| Crystal | Symmetry | Case | Functional | Remark | Result |
|---|---|---|---|---|---|
| amorphous indium-zinc oxide (2:1 In:Zn) | - | H atom (of a hydroxyl; nearest O at 0.976 and 2.01 Å; its O has Zn at 1.98 Å (which has 5 O), Zn at 2.19 Å (5 O), In at 2.28 Å (4 O)) at interstitial H (charge -1; as a hydroxyl; nearest metals Zn at 2.5 Å, Zn at 2.7 Å, In at 2.7 Å, In at 3.0 Å and In at 3.0 Å) | DFT (r2SCAN) | such values missed their lab check, which had only other elements; a learned potential made the glass; the structure isn't a minimum in HSE06; it may ionize in a larger cell; metals trap two of the electrons, and in HSE06 such forms are almost never as stable as charge +1; includes a lasting rearrangement of the glass | ²H quadrupole coupling C_Q (eQV_zz/h) 0.260 MHz; η_Q 0.01 |
| B4 zinc oxide | - | nitrogen–silicon defect pair (N_O–Si_Zn), charge +1, Cs symmetry, local vibrational mode: the 9th highest of 10, mostly of atoms other than the defect's Si and N, in a phonon gap | DFT (r2SCAN) | - | KE(O)/KE(mode) for O at 1.69 Å from defect Si (maximum over 3 such atoms) 0.34; mode kinetic energy fraction on O at 1.69 Å from the defect Si atom (2nd highest value among 3 such neighbors) 0.27; fractional contribution to the mode's kinetic energy from the 3rd largest contributor of 3 oxygen atoms 1.69 Å from the defect's silicon 0.26 |
| Mg on Ta's site in amorphous Ta39Al14N47 | - | mean over sites | RPBE on r2SCAN geometries | not checked against measurements; a learned potential made the glass; other atoms move most in some hops; sites were chosen for an easy hop of the host's atom | migration barrier into a neighboring Ta vacancy 0.43 eV; vacancy-mechanism activation energy referenced to Ta self-diffusion, ΔE_m − E_b with E_b positive for attraction -1.04 eV |
| cleavage of the Si–N bond in the cluster model Si(OSiH3)2(NH2)–NHSiH3 of silicon oxynitride by HF with HCl in water | - | explicit solvation by 3 extra waters, 1 molar etchant in preassociated form, associative channel, distinct from the lowest channel identified | ωB97M-V/SMD//B3LYP-D4 | this method missed its lab check; ωB97M-V's Si-N barriers are far below those from measured etch rates | Gibbs free energy of activation ΔG‡ at 25 °C for the greatest climb from the reactants or any previously reached minimum 50.3 kJ mol⁻¹ |
| zircon-type ZrSiO4 | - | lanthanum replacing zirconium, net spin moment: 2 μB for charge +1, 1 μB for charge 0 | DD-r2SCAN | such values missed their lab check | classical (Franck-Condon) emission energy for radiative electron capture at charge +1 5.52 eV; vertical absorption energy for exciting a valence band electron to the defect at charge +1 2.16 eV |
| ruthenium | Fm-3m, no. 225 | tensile axis ∥ [110], all other σ_ij = 0 | DFT (r2SCAN) | past the first instability in r2SCAN | interatomic distance for the most elongated Ru–Ru neighbor pair under 5% tensile strain 2.810 Å; interatomic distance for the most elongated Ru–Ru neighbor pair under 7.5% tensile strain 2.877 Å; interatomic distance for the most elongated Ru–Ru neighbor pair under 10% tensile strain 2.944 Å; interatomic distance for the most elongated Ru–Ru neighbor pair under 12.5% tensile strain 3.011 Å; interatomic distance for the most elongated Ru–Ru neighbor pair under 15% tensile strain 3.078 Å; interatomic distance for the most elongated Ru–Ru neighbor pair under 17.5% tensile strain 3.145 Å |
| amorphous In2O3 | - | O atom (bonded to 4 In; 3.03 Å from the defect) at an O vacancy holding one H (charge -1; as H on metal; the missing O was bonded to 4 In; nearest metals In at 1.9 Å, In at 2.2 Å, In at 2.4 Å, In at 2.4 Å and In at 3.4 Å) | DFT (r2SCAN) | such values missed their lab check; a learned potential made the glass; it may ionize in a larger cell; metals trap two of the electrons, and in HSE06 such forms are almost never as stable as charge +1; includes a lasting rearrangement of the glass | NQCC C_Q for ¹⁷O -1.69 MHz; η_Q 0.81 |
| bare amorphous InGaZnO4 | - | one impact of a neutral 5 eV F atom, incident along the normal, aimed at a point 0.1 Å from the highest In atom, on a line that passes 1.69 Å from O at the top and 0.10 Å from In 1.2 Å below the top, slab at 0 K | r2SCAN molecular dynamics | not checked against measurements; one trajectory, not a mean; a learned potential made the glass | outgoing angle of the reflected fluorine atom with respect to the surface normal 12 °; lab-frame scattering angle of reflected F w.r.t. its incident direction 168 ° |
| niobium nitride | Fm-3m, no. 225 | uniaxial strain ⊥ (111), zero transverse strain | RPBE | in r2SCAN the structure is unstable, or nearly so, even before it's strained | true tensile stress σ at ε = 1.2% 4.39 GPa; true tensile stress σ at ε = 3% 10.6 GPa; true tensile stress σ at ε = 6% 20.1 GPa; true tensile stress σ at ε = 9% 27.9 GPa; true tensile stress σ at ε = 12% 34.3 GPa; true tensile stress σ at ε = 15% 39.2 GPa |
| (V_O + N) near the interface of amorphous SiO2 with overlying monoclinic HfO2(001) | - | 2.5 Å from interface 1 in m-HfO2 | hybrid DFT (HSE06) | one site in one model; this method missed its lab check | isotropic hyperfine coupling constant A_iso of the 14N nucleus with the most spin density, charge state 0 16.8 MHz |
| reaction Ni(CH2CHCH2)(Cp)* → Ni(cyclo[CCHCHCHCH])(CH2CHCH2)* + H* on Ni-terminated δ-Ni2Si(100) (axes b < a < c) precovered with 22.9 Ni per nm² | - | in-plane cell area 1.05 nm² | rev-vdW-DF2 | this method missed its lab check on clean surfaces' barriers; the program warned about an electronic state | transition-state energy relative to the gas-phase reactant -3.26 eV; TS energy shift, covered minus clean surface, gas-referenced -1.43 eV |
| heavily selenium-doped germanium (Fd-3m, 3.12% of sites substituted, 1.4×10²¹ cm⁻³) | - | periodic dopants in charge state q = 0, undoped lattice parameters from r2SCAN, w/o SOC, CB edge taken as E_c(L) | LAK on r2SCAN geometries | not checked against measurements; its carriers are neither clearly free nor bound | Γ-valley energy relative to the conduction band minimum in the undoped host 0.032 eV; undoped-host conduction valley offset from the CBM at 0.81 along Γ→X 0.301 eV |
| amorphous indium-zinc oxide (1:5 In:Zn) | - | O atom (bonded to 4 Zn at 1.87 to 2.19 Å), non-defective cell, melt-quench realization 6 | DFT (r2SCAN) | such values missed their lab check; a learned potential made the glass | NQCC C_Q for ¹⁷O 3.12 MHz; η_Q 0.49 |
| rock-salt magnesium oxide | - | lithium–titanium defect pair (Li_Mg–Ti_Mg), charge 0, spin 1/2, about Cs symmetry, nucleus: O with 1 Ti at 1.97 Å, 4 Mg at 2.08 to 2.18 Å and 1 Li at 2.24 Å, 1.97 Å from the atom with the most spin | hybrid DFT (HSE06) | - | PAW-sphere p spin population of the atom -0.012 electrons |
| hexagonal lanthana | - | fluorine–zirconium defect pair (F_O–Zr_La), charge +1, spin 1/2, on the O site with 6 La at a mean 2.73 Å, about C1 symmetry, nucleus: La with 6 O at 2.32 to 2.66 Å and 1 F at 2.76 Å, 4.08 Å from the atom with the most spin | r2SCAN on HSE06 geometries | hardly checked against measurements for such a metal; the isotropic part lacks core polarization | ¹³⁹La Fermi contact hyperfine coupling 11.4 MHz; ¹³⁹La dipolar hyperfine term A_dip (A∥ = A_iso + 2A_dip) 0.81 MHz |
| a-Ru60Al15C25 | - | melt-quenched, static structure | r2SCAN + Kubo-Greenwood on PBEsol geometries | this method missed its lab check on glasses; some light atoms bonded to each other; not fully relaxed; a learned potential made the glass | ρ_res 174 μΩ-cm |
| ordered Hf0.5Zr0.5O2 | Pc, no. 7 | tungsten–vacancy defect pair (W_Hf–V_O), polar orthorhombic phase, Hf and Zr in alternate (001) planes, charge 0, spin 1, on the O site with 2 Hf and 2 Zr at a mean 2.19 Å, about C1 symmetry, nucleus: W with 6 O at 2.07 to 2.17 Å, part of the defect and with the most spin | PBEsol on HSE06 geometries | transition-metal guests' couplings missed their lab check; the orbital term is left out, and may be large; the isotropic part lacks core polarization | anisotropic ¹⁸³W hyperfine coupling constant b (A∥ = a + 2b) 7.27 MHz |
| amino-functionalized (001) facet of monoclinic-phase HfO2, carrying 3.8 NH2 bridges and 3.8 OH bridges per nm² | - | F atom (in F5W; bonded to W, and to Hf of the surface) of reacted WF6 (split into F5H2NW (with NH2 from the slab, on Hf and O) and F (on Hf)), areal coverage of 0.95 per square nanometer | r2SCAN on r2SCAN+rVV10 geometries | the surface is metastable, as it has a lower form; other products may be lower | F Bader charge (ground state) -0.71 e; Bader charge of F with the core hole (hole charge included) -0.02 e; core-hole-induced increase in the adsorbate's Bader electron count (overestimates CT) 0.32 |
| α-cristobalite SiO2(101) with 4.9 single silanols per nm² | - | band of the skeletal bend at CH bonded to two C and O (mixed with the skeletal bend at Hf bonded to five O; the lower in wavenumber of 2 such; one mode per cell) at the reacting site after the step O-H* + Hf(OiPr)4 → O-Hf(OiPr)3* + iPrOH, 1.6 nm² cell | DFT-PBEsol | not checked against measurements; another conformer than in r2SCAN+rVV10; the product may have lower forms; rough, from few k-points | in-plane infrared intensity I_x + I_y per cell 8.6 km/mol |
| bare TiN(100) | - | surface Ti atom (bonded to 5 N, and to S of the adsorbate; 0.4 Å above the adsorbate-free surface's top heavy atom) beside adsorbed atomic S, coverage 0.86 per nm² | r2SCAN+rVV10 | a bond of the surface opens | distance from Ti to its nearest bonded N neighbour 2.17 Å; max. Ti-N bond distance 2.55 Å; surface–adsorbate Ti–S bond length 2.14 Å |
| amorphous indium-gallium oxide (1:5 In:Ga) | - | In atom (bonded to 6 O; 3.48 Å from the defect) at interstitial H (charge +1; as a hydroxyl; nearest metals Ga at 2.4 Å, Ga at 2.5 Å, Ga at 2.7 Å, Ga at 2.7 Å and In at 3.5 Å) | HSE06 on r2SCAN geometries | such values missed their lab check, which had only other elements; a learned potential made the glass; includes a lasting rearrangement of the glass | ¹¹⁵In quadrupole coupling C_Q (eQV_zz/h) -183 MHz |
| Re_5 on clean TaC(100) | - | not reacted with the substrate | RPBE | the same calculation in r2SCAN+rVV10 missed its lab check | energy change on going from the flat-lying to the heaped or upright form -0.81 eV |
| germanium | Fd-3m, no. 227 | ordered Sn-for-Ge substitution (1 per 16 Ge sites), Ge15Sn (F-43m), uncharged cell, pure shear stress on (111) along [11-2], other stresses zero | DFT (r2SCAN) | - | shear force per unit deformed area at 21% shear strain 5.50 GPa; shear force per unit deformed area at 24.5% shear strain 5.59 GPa; shear force per unit deformed area at 28% shear strain 5.64 GPa; shear force per unit deformed area at 31.5% shear strain 5.64 GPa; shear force per unit deformed area at 35% shear strain 5.57 GPa; shear force per unit deformed area at 38.5% shear strain 5.35 GPa |
| alpha-gallium nitride | - | sulfur–vacancy defect pair (S_N–V_N), charge +1, C1 symmetry, local vibrational mode: the highest of 3, in a phonon gap | RPBE at r2SCAN's lattice | its lab check passed, but had no case like this | harmonic wavenumber ν̃ 394 cm-1 |
| C on Si's site near the interface of nitrided SiO2 on the polar faces of 4H-SiC | - | 0.7 Å into the 4H-SiC from interface 1, the Si face, (0001), of 4H-SiC against nitrided SiO2, at a site bonded to 3 C + 1 N | hybrid DFT (HSE06) | one site in one model | total spin magnetic moment (q = -1) 1 μ_B; minimum bond length at the C atom (C–C bond), charge state -1 1.569 Å; IAO charge on the carbon atom (q = -1) 0.01 e; maximum Hirshfeld spin moment on a single atom (C), charge state -1 0.48 μ_B |
| process e⁻ + Cr(C6H6)(CO)2 → Cr(C6H6)(CO)⁻ + CO (DEA, gas phase) | - | - | ωB97M-V//ωB97X-D3(BJ) | not checked against measurements; a ground state's spin is unsure; spin-contaminated | 0 K thermochemical threshold energy 1.13 eV |
| bare rutile TiO2(110) | - | reaction H2O → OH* + H* (dissociative adsorption), 1.15 nm² cell | HSE06-D3(BJ)//r2SCAN+rVV10 | not checked against measurements; sensitive to the slab's thickness | adsorption energy prior to reaction, negative for binding -1.06 eV; reaction energy relative to the separated reactants -1.22 eV |
| copper | Fm-3m, no. 225 | substitutional Os on the Cu site at the 1/2⟨110⟩ 60° dislocation, dislocation with b = 1/2⟨110⟩ lying along ⟨110⟩ in the (111) slip plane, defect–image distance 7.6 Å along the line | DFT-PBEsol | the same calculation in r2SCAN missed its lab check | E_b to the dislocation, positive if attractive 0.07 eV |
| α-Ga2O3 (R-3c) with Mo at 6.25% of the Ga positions and a dopant density of 2.6 × 10²¹ /cm³ | - | neutral dopants on a regular lattice, r2SCAN cell of the dopant-free crystal, SOC off | HSE06 on r2SCAN geometries | not checked against measurements | rms electron–impurity matrix element times supercell volume at momentum transfer 0.86 Å⁻¹, 1.91 eV from the band edge 13 eV Å³ |
| cleavage reaction Si2H6(a) → 2 SiH3(a) on the (CH3)3CN-covered Mo(110) facet (1.7 (CH3)3CN per square nanometre) | - | in-plane cell area 1.75 nm² | rev-vdW-DF2 | this method missed its lab check on clean surfaces' barriers; an adsorbed state may be short-lived; the path may rise further; only an estimate, as no saddle converged; further bonds break past the saddle | reverse activation barrier from the separately adsorbed products 4.64 eV |
| 6-atom Re nanocluster on the CH3-capped Si(111) surface, one CH3 per top Si atom | - | lowest total energy among the structures sampled, no cluster-surface reaction | DFT-PBEsol | the same calculation in r2SCAN+rVV10 missed its lab check | per-atom energy with the bulk metal as zero 3.59 eV; cluster binding energy per atom with respect to atoms in vacuum (> 0 if bound) 5.19 eV |
| polar orthorhombic (Pca21) ZrO2 with Sr on 6.25% of the cation sites and Ta on 12.5% of the cation sites | - | stress-free, one quasi-random Zr26Ta4Sr2O64 cell | DFT (LDA) | not checked against measurements | ⟨ε_∞⟩ 5.51 |